* LaNi$_{2}$Si in No. 166, r2SCAN-optimized geometry: r2SCAN + Boltzmann transport with a constant mean free path (remark: this method missed its lab check; so anisotropic that a polycrystal's value can lie far from the mean) ordinary R$_{H}$ (B ∥ a, B → 0, 295 K) 2.29 ×10⁻¹⁰ m³/C, weak-field ordinary Hall constant at 295 K for a c-axis field (positive if hole-like) 3.21 ×10⁻¹⁰ m³/C, ordinary Hall effect (OHE) coefficient averaged over orientations at 295 K (weak field, negative for electrons) 2.60 ×10⁻¹⁰ m³/C
* NbIr3 in Pm-3m, r2SCAN structure: PBEsol + Boltzmann transport with a constant relaxation time (remark: the same calculation in r2SCAN missed its lab check on Hall coefficients for a constant mean free path) weak-field ordinary Hall coefficient at 295 K 3.00 ×10⁻¹⁰ m³/C
* MgAlSi in Pnma, r2SCAN structure, axes b < a < c: r2SCAN + Boltzmann transport with a constant relaxation time (remark: this method missed its lab check on Hall coefficients for a constant mean free path; a component's sign depends on the scattering that is assumed; so anisotropic that a polycrystal's value can lie far from the mean) ordinary R$_{H}$ (B ∥ a, B → 0, 295 K) -0.022 ×10⁻¹⁰ m³/C, weak-field ordinary Hall coefficient at 295 K with the magnetic field along the b axis -0.099 ×10⁻¹⁰ m³/C, weak-field ordinary Hall constant at 295 K for a c-axis field (positive if hole-like) 0.198 ×10⁻¹⁰ m³/C, ordinary Hall effect (OHE) coefficient averaged over orientations at 295 K (weak field, negative for electrons) 0.026 ×10⁻¹⁰ m³/C
* Li2BaMg2Si2 in R-3m, r2SCAN structure: PBEsol + Boltzmann transport with a constant relaxation time (remark: the same calculation in r2SCAN missed its lab check on Hall coefficients for a constant mean free path; it has a gap, or nearly one, in some functional, so may be no metal) ordinary R$_{H}$ (B ∥ a, B → 0, 295 K) -31.6 ×10⁻¹⁰ m³/C, weak-field ordinary Hall constant at 295 K for a c-axis field (positive if hole-like) 22.7 ×10⁻¹⁰ m³/C, ordinary Hall effect (OHE) coefficient averaged over orientations at 295 K (weak field, negative for electrons) -13.5 ×10⁻¹⁰ m³/C
* LuRh4B4 in P42/nmc, r2SCAN structure: r2SCAN + Boltzmann transport with a constant relaxation time (remark: this method missed its lab check on Hall coefficients for a constant mean free path) ordinary R$_{H}$ (B ∥ a, B → 0, 295 K) -0.454 ×10⁻¹⁰ m³/C, weak-field ordinary Hall constant at 295 K for a c-axis field (positive if hole-like) -2.58 ×10⁻¹⁰ m³/C, ordinary Hall effect (OHE) coefficient averaged over orientations at 295 K (weak field, negative for electrons) -1.16 ×10⁻¹⁰ m³/C
* Zr$_{5}$SiSb$_{3}$ in No. 193, r2SCAN-optimized geometry: r2SCAN + spin-orbit coupling + Boltzmann transport with a constant relaxation time (remark: the same calculation in r2SCAN missed its lab check on Hall coefficients for a constant mean free path) ordinary R$_{H}$ (B ∥ a, B → 0, 295 K) -27.6 ×10⁻¹⁰ m³/C, weak-field ordinary Hall constant at 295 K for a c-axis field (positive if hole-like) -15.9 ×10⁻¹⁰ m³/C, ordinary Hall effect (OHE) coefficient averaged over orientations at 295 K (weak field, negative for electrons) -23.7 ×10⁻¹⁰ m³/C
* PdBi$_{2}$ in No. 139: PBEsol + Boltzmann transport with electron-phonon scattering (remark: the same calculation in r2SCAN missed its lab check on Hall coefficients for a constant mean free path; without dispersion, so weakly bound layers or chains may lie too far apart; the lattice has imaginary phonons at 295 K in one or more functionals) ordinary R$_{H}$ (B ∥ a, B → 0, 295 K) -0.509 ×10⁻¹⁰ m³/C, weak-field ordinary Hall constant at 295 K for a c-axis field (positive if hole-like) -1.72 ×10⁻¹⁰ m³/C, ordinary Hall effect (OHE) coefficient averaged over orientations at 295 K (weak field, negative for electrons) -0.913 ×10⁻¹⁰ m³/C, phonon-limited μ$_{H}$ at 295 K (from directional averages) 3.7 cm²/Vs
* RhHg$_{2}$ in No. 123, r2SCAN-optimized geometry: LAK + Boltzmann transport with a constant mean free path (remark: the same calculation in r2SCAN missed its lab check; a component's sign depends on the scattering that is assumed) ordinary R$_{H}$ (B ∥ a, B → 0, 295 K) -2.73 ×10⁻¹⁰ m³/C, weak-field ordinary Hall constant at 295 K for a c-axis field (positive if hole-like) 0.563 ×10⁻¹⁰ m³/C, ordinary Hall effect (OHE) coefficient averaged over orientations at 295 K (weak field, negative for electrons) -1.63 ×10⁻¹⁰ m³/C
* ZrIr in No. 63, r2SCAN-relaxed structure, a < c < b: r2SCAN + Boltzmann transport with a constant mean free path (remark: this method missed its lab check; a component's sign depends on the scattering that is assumed; so anisotropic that a polycrystal's value can lie far from the mean) ordinary R$_{H}$ (B ∥ a, B → 0, 295 K) 9.18 ×10⁻¹⁰ m³/C, weak-field ordinary Hall coefficient at 295 K with the magnetic field along the b axis 1.10 ×10⁻¹⁰ m³/C, weak-field ordinary Hall constant at 295 K for a c-axis field (positive if hole-like) 4.15 ×10⁻¹⁰ m³/C, ordinary Hall effect (OHE) coefficient averaged over orientations at 295 K (weak field, negative for electrons) 4.81 ×10⁻¹⁰ m³/C
* hexagonal WC, r2SCAN-optimized geometry: r2SCAN + spin-orbit coupling + Boltzmann transport with a constant mean free path (remark: the same calculation in r2SCAN missed its lab check) ordinary R$_{H}$ (B ∥ a, B → 0, 295 K) 10.6 ×10⁻¹⁰ m³/C, weak-field ordinary Hall constant at 295 K for a c-axis field (positive if hole-like) 16.2 ×10⁻¹⁰ m³/C, ordinary Hall effect (OHE) coefficient averaged over orientations at 295 K (weak field, negative for electrons) 12.5 ×10⁻¹⁰ m³/C
* C15 Al$_{2}$La, r2SCAN-optimized geometry: r2SCAN + Boltzmann transport with a constant mean free path (remark: this method missed its lab check) weak-field ordinary Hall coefficient at 295 K 3.92 ×10⁻¹⁰ m³/C
* rocksalt ScS, r2SCAN-optimized geometry: HSE06 + Boltzmann transport with a constant mean free path (remark: the same calculation in r2SCAN missed its lab check) weak-field ordinary Hall coefficient at 295 K -1.79 ×10⁻¹⁰ m³/C
* B2 OsAl: RPBE + Boltzmann transport with electron-phonon scattering (remark: the same calculation in r2SCAN missed its lab check on Hall coefficients for a constant mean free path) weak-field ordinary Hall coefficient at 295 K 1.25 ×10⁻¹⁰ m³/C, Hall mobility limited by electron-phonon scattering at T = 295 K 18 cm²/Vs
* rutile OsO$_{2}$, r2SCAN-optimized geometry: r2SCAN + Boltzmann transport with a constant mean free path (remark: this method missed its lab check; a component's sign depends on the scattering that is assumed) ordinary R$_{H}$ (B ∥ a, B → 0, 295 K) 4.74 ×10⁻¹⁰ m³/C, weak-field ordinary Hall constant at 295 K for a c-axis field (positive if hole-like) 2.99 ×10⁻¹⁰ m³/C, ordinary Hall effect (OHE) coefficient averaged over orientations at 295 K (weak field, negative for electrons) 4.16 ×10⁻¹⁰ m³/C
* WGe$_{2}$ in No. 62, r2SCAN-relaxed structure, b < a < c: LAK + Boltzmann transport with a constant mean free path (remark: the same calculation in r2SCAN missed its lab check; a component's sign depends on the scattering that is assumed) ordinary R$_{H}$ (B ∥ a, B → 0, 295 K) 27.8 ×10⁻¹⁰ m³/C, weak-field ordinary Hall coefficient at 295 K with the magnetic field along the b axis -45.1 ×10⁻¹⁰ m³/C, weak-field ordinary Hall constant at 295 K for a c-axis field (positive if hole-like) -9.57 ×10⁻¹⁰ m³/C, ordinary Hall effect (OHE) coefficient averaged over orientations at 295 K (weak field, negative for electrons) -8.95 ×10⁻¹⁰ m³/C
* Nb5Se4 in I4/m, r2SCAN structure: PBEsol + Boltzmann transport with a constant relaxation time (remark: the same calculation in r2SCAN missed its lab check on Hall coefficients for a constant mean free path) ordinary R$_{H}$ (B ∥ a, B → 0, 295 K) -2.90 ×10⁻¹⁰ m³/C, weak-field ordinary Hall constant at 295 K for a c-axis field (positive if hole-like) -7.10 ×10⁻¹⁰ m³/C, ordinary Hall effect (OHE) coefficient averaged over orientations at 295 K (weak field, negative for electrons) -4.30 ×10⁻¹⁰ m³/C
* NiAs-type ScTe in No. 194, r2SCAN-optimized geometry: HSE06 + Boltzmann transport with a constant relaxation time (remark: the same calculation in r2SCAN missed its lab check on Hall coefficients for a constant mean free path; without dispersion, so weakly bound layers or chains may lie too far apart; so anisotropic that a polycrystal's value can lie far from the mean) ordinary R$_{H}$ (B ∥ a, B → 0, 295 K) -1.30 ×10⁻¹⁰ m³/C, weak-field ordinary Hall constant at 295 K for a c-axis field (positive if hole-like) 8.25 ×10⁻¹⁰ m³/C, ordinary Hall effect (OHE) coefficient averaged over orientations at 295 K (weak field, negative for electrons) 1.88 ×10⁻¹⁰ m³/C
* ZrBeSi in No. 194, r2SCAN-optimized geometry: r2SCAN + spin-orbit coupling + Boltzmann transport with a constant mean free path (remark: the same calculation in r2SCAN missed its lab check) ordinary R$_{H}$ (B ∥ a, B → 0, 295 K) -2.40 ×10⁻¹⁰ m³/C, weak-field ordinary Hall constant at 295 K for a c-axis field (positive if hole-like) -23.6 ×10⁻¹⁰ m³/C, ordinary Hall effect (OHE) coefficient averaged over orientations at 295 K (weak field, negative for electrons) -9.47 ×10⁻¹⁰ m³/C
* Y$_{2}$CoGa$_{8}$ in No. 123, r2SCAN-optimized geometry: PBEsol + Boltzmann transport with a constant mean free path (remark: the same calculation in r2SCAN missed its lab check; so anisotropic that a polycrystal's value can lie far from the mean) ordinary R$_{H}$ (B ∥ a, B → 0, 295 K) -2.86 ×10⁻¹⁰ m³/C, weak-field ordinary Hall constant at 295 K for a c-axis field (positive if hole-like) -3.11 ×10⁻¹⁰ m³/C, ordinary Hall effect (OHE) coefficient averaged over orientations at 295 K (weak field, negative for electrons) -2.94 ×10⁻¹⁰ m³/C
* LaNiGa$_{2}$ in No. 65, r2SCAN-relaxed structure, a < c < b: r2SCAN + spin-orbit coupling + Boltzmann transport with a constant relaxation time (remark: the same calculation in r2SCAN missed its lab check on Hall coefficients for a constant mean free path; so anisotropic that a polycrystal's value can lie far from the mean) ordinary R$_{H}$ (B ∥ a, B → 0, 295 K) -0.376 ×10⁻¹⁰ m³/C, weak-field ordinary Hall coefficient at 295 K with the magnetic field along the b axis 0.935 ×10⁻¹⁰ m³/C, weak-field ordinary Hall constant at 295 K for a c-axis field (positive if hole-like) 5.54 ×10⁻¹⁰ m³/C, ordinary Hall effect (OHE) coefficient averaged over orientations at 295 K (weak field, negative for electrons) 2.03 ×10⁻¹⁰ m³/C
* β-LiAl in No. 227: PBEsol + Boltzmann transport with electron-phonon scattering (remark: the same calculation in r2SCAN missed its lab check on Hall coefficients for a constant mean free path) weak-field ordinary Hall coefficient at 295 K 16.7 ×10⁻¹⁰ m³/C, Hall mobility limited by electron-phonon scattering at T = 295 K 49 cm²/Vs
* V3CAs in Cmcm, r2SCAN structure, axes a < c < b: LAK + Boltzmann transport with a constant relaxation time (remark: the same calculation in r2SCAN missed its lab check on Hall coefficients for a constant mean free path) ordinary R$_{H}$ (B ∥ a, B → 0, 295 K) -2.68 ×10⁻¹⁰ m³/C, weak-field ordinary Hall coefficient at 295 K with the magnetic field along the b axis -0.474 ×10⁻¹⁰ m³/C, weak-field ordinary Hall constant at 295 K for a c-axis field (positive if hole-like) -2.94 ×10⁻¹⁰ m³/C, ordinary Hall effect (OHE) coefficient averaged over orientations at 295 K (weak field, negative for electrons) -2.03 ×10⁻¹⁰ m³/C
* YIr3 in R-3m, r2SCAN structure: LAK + Boltzmann transport with a constant mean free path (remark: the same calculation in r2SCAN missed its lab check) ordinary R$_{H}$ (B ∥ a, B → 0, 295 K) 1.17 ×10⁻¹⁰ m³/C, weak-field ordinary Hall constant at 295 K for a c-axis field (positive if hole-like) 1.97 ×10⁻¹⁰ m³/C, ordinary Hall effect (OHE) coefficient averaged over orientations at 295 K (weak field, negative for electrons) 1.43 ×10⁻¹⁰ m³/C
* BaCu$_{6}$As$_{2}$ in No. 123, r2SCAN-optimized geometry: PBEsol + Boltzmann transport with a constant relaxation time (remark: the same calculation in r2SCAN missed its lab check on Hall coefficients for a constant mean free path) ordinary R$_{H}$ (B ∥ a, B → 0, 295 K) 5.47 ×10⁻¹⁰ m³/C, weak-field ordinary Hall constant at 295 K for a c-axis field (positive if hole-like) -3.88 ×10⁻¹⁰ m³/C, ordinary Hall effect (OHE) coefficient averaged over orientations at 295 K (weak field, negative for electrons) 2.36 ×10⁻¹⁰ m³/C